* Sn-doped t-ZrO2 (P42/nmc, 6.25% Sn on cation sites), εxx = εyy = +2% referred to the polar phase's (111) plane, this phase's own lowest-energy orientation, one SQS realization, Zr30Sn2O64: LDA (remark: not checked against measurements; the tetragonal cell is distorted, and is tetragonal only on average) computed E_gap (counting any defect levels) 4.0 eV
* scandium-doped Hf0.75Zr0.25O2 in the polar Pca2_1 phase, Sc on 12.5% of cation sites with compensating V_O on 3.12% of O sites, stress-free, Hf21Zr7Sc4O62 SQS supercell, one configuration: HSE06 on r²SCAN+rVV10 geometries (remark: not checked against measurements) computed E_gap (counting any defect levels) 5.4 eV
* o-ZrO2 (Pca2₁, polar), coherent (nucleation-free) switching through Pbcm, oxygen shifting across the cation planes, (011) film, +3% biaxial strain: HSE06 on r²SCAN+rVV10 geometries computed E_gap (at the transition state) 5.5 eV
* planar-constrained hexagonal h-GaN with 4.17% of the cations replaced by Cr, stress-free, Ga46Cr2N48 SQS supercell, one configuration: PBEsol (remark: the same calculation in HSE06 missed its lab check) computed E_gap (counting any defect levels) 0.2 eV
* zinc blende ZnS with Cd on 25% of the cation sites, stress-free, one quasi-random Zn36Cd12S48 cell: PBEsol (remark: the same calculation in HSE06 missed its lab check) computed E_gap (counting any defect levels) 1.7 eV
* (Ga, Gd)-codoped w-AlN with Ga on 12.5% and Gd on 12.5% of cation sites, zero external stress, single Al36Ga6Gd6N48 SQS cell, concerted ferroelectric switching via layered hexagonal geometry: HSE06 on r²SCAN+rVV10 geometries (remark: 4f levels left out) computed E_gap (at the transition state) 3.4 eV
* layered hexagonal Zn0.67Mg0.33O (layers constrained to be planar) doped with 8.33% Li on the cation sublattice and charge-compensated by 4.17% vacancies on the O sublattice, stress-free, Zn28Mg16Li4O46 SQS supercell, one configuration: HSE06 on r²SCAN+rVV10 geometries (remark: this method missed its lab check) computed E_gap (counting any defect levels) 2.7 eV
* (C, O)-codoped wurtzite AlN (2.08% and 2.08% of anion sites, respectively), σ = 0, Al48CN46O supercell: HSE06 on r²SCAN+rVV10 geometries (remark: this method missed its lab check) computed E_gap (counting any defect levels) 5.1 eV
* planar-constrained hexagonal h-GaN with 33.3% of the cations replaced by Gd, pinned to the wurtzite polymorph's (0001) surface mesh, biaxial in-plane strain of +2%, cation disorder from a single Ga32Gd16N48 SQS: HSE06 on r²SCAN+rVV10 geometries (remark: this method missed its lab check; 4f levels left out) computed E_gap (counting any defect levels) 2.3 eV
* a (111) superlattice of rock-salt MgO and ZnO, 3 and 1 cation planes in turn, stress-free, space group R-3m: LDA (remark: not checked against measurements) computed E_gap 3.6 eV
* non-polar orthorhombic (Pbcn) HfO2 with Tm on 6.25% of the cation sites and compensating vacancies on 1.56% of the O sites, stress-free, one quasi-random Hf30Tm2O63 cell: HSE06 on r²SCAN+rVV10 geometries (remark: not checked against measurements; 4f levels left out) computed E_gap (counting any defect levels) 5.0 eV